Simulation summary

Compound & Symmetry & System & Method & Result & experiment \\
\hline
TlAgHfTe$_{3}$ & #12 & no spin & r²SCAN & crystal density 7.94 g/cm3; cohesive energy E$_{c}$ 3.56 eV atom⁻¹; total density of states (TDOS) at E$_{F}$ 0.041 per eV per atom & - \\
ScMgIr2 & Fm-3m & - & r²SCAN & cell volume per atom 15.7 A^3/atom & - \\
Th2O2NF & Pmmn & - & r²SCAN & calculated min. direct gap 3.67 eV & - \\
VPtSi & Pnma & - & r²SCAN & maximum magnetic moment on an individual atom 1.94 μB; magnetic polarization J 0.00 T; energy gain of the FM state over the most stable alternative spin configuration -196 meV per magnetic atom & - \\
HfTe & #129 & - & r2SCAN+D4 & crystal density 10.08 g/cm3; energy relative to competing phases 19 meV/atom; total density of states (TDOS) at E$_{F}$ 0.54 per eV per atom & - \\
YTiNbO$_{6}$ & #14 & - & r²SCAN & low-frequency dielectric constant 57.0 & YTiNbO6 (Pbcn): static permittivity 19 (ceramic, at 8.2 GHz) \\
KSnBiAs$_{2}$ & #156 & - & r2SCAN+rVV10 & ΔH$_{f}$ -0.32 eV atom⁻¹ & - \\
SrPb$_{3}$O$_{6}$ & #146 & - & r²SCAN & cell volume per atom 15.1 A^3/atom & - \\